tetragonal Rb2SnI6 / r²SCAN / magnetic moment: 0.00 μB per atom
rock salt LaSe / r²SCAN / density: 6.36 g/cm³ / energy above competing phases: -114 meV/atom / cohesive energy: 5.49 eV/atom / states at Fermi level: 0.64 per eV per atom; vs observed: cohesive energy = 1062 kJ/mol (extrapolated to 0 K from high temperature, Knudsen effusion mass spectrometry)
LiPt4Ga2 (space group P42/mnm, no. 136) / r²SCAN / magnetic moment: 0.00 μB per atom
RbGaTe2 (space group I4/mcm) / GGA-PBE / volume: 36.0 Å³ per atom
InOsTcO6 (space group P-421m, no. 113) / r²SCAN / density: 7.95 g/cm³ / cohesive energy: 5.24 eV/atom
KAgTe (space group I4/mmm) / GGA-PBE / magnetic moment: 0.00 μB per atom
RbPdAuCl4 (space group P4/mmm, no. 123) / r²SCAN / largest atomic moment: 0.66 μB / magnetisation: 0.00 T / size of the spin polarisation at Fermi level: 0.0 % / lead of parallel spins over the best other order: -14 meV per magnetic atom
10H-SiC (space group P3m1, no. 156) / r²SCAN / calculated band gap: 2.37 eV; vs observed: SiC (6H, P63mc): band gap = 3.03 eV (0 K, indirect)
Tl2TcCl6 (space group Fm-3m, no. 225) / r2SCAN+rVV10 / magnetic moment: 0.00 μB per atom
ordered Sr0.5Ca0.5O (space group Pmmn, no. 59) / HSE / calculated band gap: 4.97 eV
Lu4Hf2O7N2 (space group C2/m) / r²SCAN / magnetic moment: 0.00 μB per atom
Cs5Mn6Sb4As2 (space group I4/mmm, no. 139) / GGA-PBE / density: 4.28 g/cm³ / energy above competing phases: 107 meV/atom / cohesive energy: 2.79 eV/atom / states at Fermi level: 0.46 per eV per atom